crystal; method; remark; E_th (thermochemical, 0 K) [eV]
reaction GeF(NH2)2(g) + e⁻ → Ge(NH2)2⁺(g) + F⁻(g) + e⁻; r2SCAN-D4//ωB97X-D3(BJ); not checked against measurements; 8.65